Computed values

compound & case & functional & remark & initial-state Zn 1s binding energy relative to the average for zinc in the defect-free film [eV] & Zn 1s binding energy shift without final-state effects, relative to the same atom in the absence of the defect [eV] \\
\hline
Ga-Zn-O in the amorphous phase (Ga:Zn at. ratio 1:5) & Zn atom (with a share of the trapped electrons; neighbours O at 1.99, 2.05 and 2.10 Å; nearest metal Zn at 2.61 Å; 1.9 Å from the defect) at an O vacancy holding one H (charge -1; as H on metal; the missing O was bonded to 4 Zn; nearest metals Zn at 1.9 Å, Zn at 2.0 Å, Zn at 2.1 Å, Zn at 2.2 Å and Zn at 3.4 Å) & r2SCAN meta-GGA & not checked against measurements; a learned potential made the glass; it may ionize in a larger cell; metals trap two of the electrons, and in HSE06 such forms are almost never as stable as charge +1; without the cell's charged background, about 0.2 eV higher per unit of positive charge; with the core hole its sign may differ & 0.32 & 0.56 \\
amorphous phase of In-Ga-Zn-O with 5:1:6 cation stoichiometry & Zn atom (bonded to 5 O; 3.65 Å from the defect) at interstitial H (charge -1; as a hydroxyl; nearest metals Zn at 2.2 Å, Zn at 2.4 Å, In at 2.5 Å, Zn at 2.7 Å and In at 2.7 Å) & r2SCAN meta-GGA & not checked against measurements; a learned potential made the glass; it may ionize in a larger cell; metals trap two of the electrons, and in HSE06 such forms are almost never as stable as charge +1; without the cell's charged background, about 0.2 eV higher per unit of positive charge; with the core hole its sign may differ & -0.16 & 0.15 \\
In-Zn-O in the amorphous phase (In:Zn at. ratio 1:2) & Zn atom (bonded to 4 O; 2.29 Å from the defect) at an O vacancy with two H 4.1 and 4.2 Å away (charge 0; as two H on metals; the missing O was bonded to 4 In; the metals nearest to the vacant site are In at 2.3 Å, In at 2.6 Å, In at 2.6 Å, In at 2.8 Å and Zn at 3.0 Å) & r2SCAN meta-GGA & not checked against measurements; a learned potential made the glass; with the core hole its sign may differ & 0.52 & 0.04 \\
amorphous Ga-Zn oxide (Ga:Zn = 1:1) & Zn atom (bonded to 4 O; 2.85 Å from the defect) at an O vacancy holding one H (charge +1; as H on metal; the missing O was bonded to 2 Ga and 1 Zn; nearest metals Ga at 1.8 Å, Ga at 1.9 Å, Zn at 2.6 Å, Zn at 2.9 Å and Ga at 3.3 Å) & r2SCAN meta-GGA & not checked against measurements; a learned potential made the glass; without the cell's charged background, about 0.2 eV higher per unit of positive charge; with the core hole its sign may differ & -0.07 & -0.34 \\
amorphous phase of In-Ga-Zn-O with 2:1:3 cation stoichiometry & Zn atom (neighbours O at 1.91, 1.93, 1.99 and 2.01 Å; nearest metal Zn at 2.95 Å; 3.49 Å from the defect) at an O vacancy (charge +2; the missing O was bonded to 2 In and 2 Zn; nearest metals Zn at 1.8 Å, In at 2.6 Å, Zn at 2.6 Å, In at 2.7 Å and In at 3.4 Å) & r2SCAN meta-GGA & not checked against measurements; a learned potential made the glass; includes a lasting rearrangement of the glass; without the cell's charged background, about 0.2 eV higher per unit of positive charge; with the core hole its sign may differ & -0.44 & -0.36 \\
amorphous Ga-Zn oxide (Ga:Zn = 1:2) & Zn atom (bonded to 4 O; 3.91 Å from the defect) at an O vacancy (charge 0; the missing O was bonded to 1 Ga and 3 Zn; nearest metals Zn at 1.4 Å, Ga at 1.7 Å, Zn at 1.9 Å, Zn at 2.4 Å and Zn at 3.4 Å) & r2SCAN meta-GGA & not checked against measurements; a learned potential made the glass; with the core hole its sign may differ & 0.16 & 0.07 \\
In-Zn-O in the amorphous phase (In:Zn at. ratio 1:3) & Zn atom (bonded to 4 O; 3.93 Å from the defect) at an O vacancy with one H 4.1 Å away (charge -1; as H on metal; the missing O was bonded to 1 In and 3 Zn; the metals nearest to the vacant site are In at 1.4 Å, Zn at 1.8 Å, Zn at 2.1 Å, Zn at 2.7 Å and Zn at 3.3 Å) & r2SCAN meta-GGA & not checked against measurements; a learned potential made the glass; it may ionize in a larger cell; metals trap two of the electrons, and in HSE06 such forms are almost never as stable as charge +1; without the cell's charged background, about 0.2 eV higher per unit of positive charge; with the core hole its sign may differ & 0.06 & -0.11 \\
In-Zn-O in the amorphous phase (In:Zn at. ratio 2:1) & Zn atom (bonded to 4 O; 2.19 Å from the defect) at an O vacancy holding two H (charge +2; as one H on metal and a hydroxyl; the missing O was bonded to 2 In and 2 Zn; nearest metals Zn at 2.2 Å, In at 2.2 Å, Zn at 2.3 Å, In at 2.6 Å and In at 2.9 Å) & r2SCAN meta-GGA & not checked against measurements; a learned potential made the glass; includes a lasting rearrangement of the glass; without the cell's charged background, about 0.2 eV higher per unit of positive charge; with the core hole its sign may differ & 0.37 & 0.37 \\